DFT results

Calculations on La2Pd2Ag3 in C2/m with r2SCAN meta-GGA yield a position of the reflectivity dip of 440 nm and a minimum reflectance of the dip of 41 %.
With r2SCAN meta-GGA, we obtain for Zr2TiAg2 in Cmmm, no. 65 a position of the reflectivity dip of 680 nm and a minimum reflectance of the dip of 60 %.
With r2SCAN+rVV10, we obtain for InF in P4/nmm, no. 129 a position of the reflectivity dip of 410 nm and a minimum reflectance of the dip of 42 %.
With r2SCAN meta-GGA, we obtain for Ba2Pt4Zn3In in P-4m2, no. 115 a position of the reflectivity dip of 470 nm and a minimum reflectance of the dip of 42 %.
Calculations on Zr3Ni2RhZn3 in P-62m, no. 189 with r2SCAN meta-GGA yield a position of the reflectivity dip of 720 nm and a minimum reflectance of the dip of 40 %.
With r2SCAN meta-GGA, we obtain for Sr6MgAg5 in Immm a position of the reflectivity dip of 600 nm and a minimum reflectance of the dip of 38 %.
Calculations on Pd3Bi2S2 in I213, no. 199 with r2SCAN meta-GGA yield a position of the reflectivity dip of 500 nm and a minimum reflectance of the dip of 47 %.
Calculations on V11Ru in Immm, no. 71 with r2SCAN meta-GGA yield a position of the reflectivity dip of 430 nm and a minimum reflectance of the dip of 53 %.
Calculations on Sr2Pt4BiAs3 in P-4m2, no. 115 with r2SCAN meta-GGA yield a position of the reflectivity dip of 440 nm and a minimum reflectance of the dip of 35 %.
Calculations on Ca2Mg3Au2In in Cm, no. 8 with r2SCAN meta-GGA yield a position of the reflectivity dip of 650 nm and a minimum reflectance of the dip of 58 %.
Calculations on YZr4Rh5 in P4/mmm, no. 123 with r2SCAN meta-GGA yield a position of the reflectivity dip of 480 nm and a minimum reflectance of the dip of 35 %.
With r2SCAN meta-GGA, we obtain for SrLa3Ir8 in R3m a position of the reflectivity dip of 670 nm and a minimum reflectance of the dip of 68 %.